First-principles data

| Formula | Space group | Theory | Result |
|---|---|---|---|
| tetragonal Ga2SSi | I-42d, no. 122 | DFT (r2SCAN) | nearest neighbours (Ga–Si) 2.38 Å; nearest neighbours (Ga–S) 2.44 Å |
| orthorhombic Ag2Ba2In | Immm, no. 71 | DFT (r2SCAN) | nearest neighbours (Ag–Ag) 2.95 Å; nearest neighbours (Ag–In) 3.00 Å; nearest neighbours (Ba–Ag) 3.46 Å |
| monoclinic CuInP2Sr | C2/m, no. 12 | DFT (r2SCAN) | nearest neighbours (Cu–P) 2.33 Å; nearest neighbours (In–P) 2.50 Å; nearest neighbours (Sr–P) 3.05 Å |
| tetragonal MoSn2Ti5 | I4/mmm, no. 139 | DFT (r2SCAN) | nearest neighbours (Ti–Mo) 2.79 Å; nearest neighbours (Ti–Ti) 2.79 Å; nearest neighbours (Ti–Sn) 2.91 Å |
| monoclinic Mg2Sb4Sr3 | C2/m, no. 12 | r2SCAN+rVV10 | nearest neighbours (Sb–Sb) 2.85 Å; nearest neighbours (Mg–Sb) 2.86 Å; nearest neighbours (Sr–Sb) 3.34 Å |
| tetragonal As2CaMnNi | I-4m2, no. 119 | DFT (r2SCAN) | nearest neighbours (Mn–As) 2.42 Å; nearest neighbours (Ni–As) 2.42 Å; nearest neighbours (Ca–As) 3.18 Å |
| monoclinic As2KTl | Pm, no. 6 | r2SCAN+rVV10 | nearest neighbours (As–As) 2.49 Å; nearest neighbours (Tl–As) 2.91 Å; nearest neighbours (K–As) 3.34 Å |
| rhombohedral SScSeY | R3m, no. 160 | DFT (r2SCAN) | nearest neighbours (Sc–S) 2.61 Å; nearest neighbours (Y–S) 2.69 Å; nearest neighbours (Sc–Se) 2.85 Å |